DFT results

amorphous In-Ga oxide (In:Ga = 2:1), O atom (bonded to 2 In and 1 Ga at 1.78 to 2.22 Å), defect-free, quenched sample 7 | HSE06 on r²SCAN geometries (remark: such values missed their lab check; a learned potential made the glass) | ¹⁷O NMR quadrupolar coupling parameter C_Q 5.76 MHz
amorphous In-Zn oxide (In:Zn = 2:1), O atom (bonded to 2 In and 2 Zn; to 2 In and 1 Zn without the defect; 3.12 Å from the defect) at interstitial H (charge -1; as H on metal; nearest metals Zn at 1.6 Å, Zn at 2.2 Å, Zn at 2.7 Å, In at 2.8 Å and Zn at 3.0 Å) | HSE06 on r²SCAN geometries (remark: such values missed their lab check; a learned potential made the glass; usually not the lowest form at this charge; includes a lasting rearrangement of the glass) | ¹⁷O NMR quadrupolar coupling parameter C_Q 4.16 MHz
amorphous phase of In-Ga-Zn-O with 2:1:3 cation stoichiometry, O atom (bonded to 2 In and 2 Zn at 1.97 to 2.29 Å), defect-free, quenched sample 4 | HSE06 on r²SCAN geometries (remark: such values missed their lab check; a learned potential made the glass) | ¹⁷O NMR quadrupolar coupling parameter C_Q 3.28 MHz
In-Zn-O in the amorphous phase (In:Zn at. ratio 5:1), O atom (bonded to 3 In and 1 Zn; 3.68 Å from the defect) at interstitial H (charge -1; as a hydroxyl; nearest metals In at 2.6 Å, In at 2.8 Å, In at 2.8 Å, In at 2.8 Å and In at 2.8 Å) | LAK on r²SCAN geometries (remark: such values missed their lab check; a learned potential made the glass; it may ionize in a larger cell; metals trap two of the electrons, and in HSE06 such forms are almost never as stable as charge +1; includes a lasting rearrangement of the glass) | ¹⁷O NMR quadrupolar coupling parameter C_Q -2.20 MHz
In-Ga-O in the amorphous phase (In:Ga at. ratio 1:5), O atom (bonded to 3 Ga at 1.82 to 1.88 Å) (the higher in coupling of 2 such), defect-free, quenched sample 4 | HSE06 on r²SCAN geometries (remark: such values missed their lab check; a learned potential made the glass) | ¹⁷O NMR quadrupolar coupling parameter C_Q 5.50 MHz
amorphous phase of In-Ga-Zn-O with 2:1:2 cation stoichiometry, O atom (bonded to 1 In and 3 Zn; 2.87 Å from the defect) at interstitial H (charge -1; as H on metal; nearest metals Ga at 1.7 Å, In at 1.8 Å, Zn at 3.0 Å, In at 3.0 Å and Zn at 3.1 Å) | LAK on r²SCAN geometries (remark: such values missed their lab check; a learned potential made the glass; usually not the lowest form at this charge; includes a lasting rearrangement of the glass) | ¹⁷O NMR quadrupolar coupling parameter C_Q -0.91 MHz
Ga-Zn-O in the amorphous phase (Ga:Zn at. ratio 2:1), O atom (bonded to 3 Ga at 1.85 to 1.97 Å) (the higher in coupling of 2 such), defect-free, quenched sample 3 | DFT (r2SCAN) (remark: such values missed their lab check; a learned potential made the glass) | ¹⁷O NMR quadrupolar coupling parameter C_Q 5.34 MHz | asymmetry parameter η of the electric field gradient tensor 0.34
In-Zn-O in the amorphous phase (In:Zn at. ratio 1:1), O atom (bonded to 3 In and 1 Zn; 2.87 Å from the defect) at an O vacancy with one H 4.1 Å away (charge -1; as H on metal; the missing O was bonded to 2 In and 2 Zn; the metals nearest to the vacant site are Zn at 1.6 Å, In at 1.8 Å, In at 2.5 Å, In at 3.1 Å and Zn at 3.3 Å) | HSE06 on r²SCAN geometries (remark: such values missed their lab check; a learned potential made the glass; metals trap two of the electrons, and in HSE06 such forms are almost never as stable as charge +1) | ¹⁷O NMR quadrupolar coupling parameter C_Q -2.00 MHz
amorphous phase of In-Ga-Zn-O with 1:1:4 cation stoichiometry, O atom (bonded to 1 In and 2 Zn; to 2 In and 2 Zn without the defect; 2.81 Å from the defect) at an O vacancy holding two H (charge +2; as one H on metal and a hydroxyl; the missing O was bonded to 2 In and 2 Zn; nearest metals In at 1.9 Å, Zn at 2.1 Å, Zn at 2.2 Å, Ga at 3.1 Å and In at 3.2 Å) | LAK on r²SCAN geometries (remark: such values missed their lab check; a learned potential made the glass) | ¹⁷O NMR quadrupolar coupling parameter C_Q 3.52 MHz
In-Ga-O in the amorphous phase (In:Ga at. ratio 3:1), O atom (bonded to 1 In and 3 Ga; 2.74 Å from the defect) at an O vacancy holding one H (charge -1; as H on metal; the missing O was bonded to 3 In and 1 Ga; nearest metals In at 1.9 Å, In at 2.0 Å, Ga at 2.1 Å, In at 2.7 Å and Ga at 3.7 Å) | DFT (r2SCAN) (remark: such values missed their lab check; a learned potential made the glass; it may ionize in a larger cell; metals trap two of the electrons, and in HSE06 such forms are almost never as stable as charge +1) | ¹⁷O NMR quadrupolar coupling parameter C_Q 2.27 MHz | asymmetry parameter η of the electric field gradient tensor 0.55
Ga-Zn-O in the amorphous phase (Ga:Zn at. ratio 1:2), O atom (bonded to 4 Zn at 1.87 to 2.06 Å), defect-free, quenched sample 4 | HSE06 on r²SCAN geometries (remark: such values missed their lab check; a learned potential made the glass) | ¹⁷O NMR quadrupolar coupling parameter C_Q -2.82 MHz
In-Ga-O in the amorphous phase (In:Ga at. ratio 1:1), O atom (bonded to 1 In and 2 Ga; 2.65 Å from the defect) at interstitial H (charge -1; as H on metal; nearest metals Ga at 1.5 Å, Ga at 1.7 Å, Ga at 2.9 Å, In at 3.0 Å and In at 3.3 Å) | DFT (r2SCAN) (remark: such values missed their lab check; a learned potential made the glass; usually not the lowest form at this charge) | ¹⁷O NMR quadrupolar coupling parameter C_Q 5.34 MHz | asymmetry parameter η of the electric field gradient tensor 0.65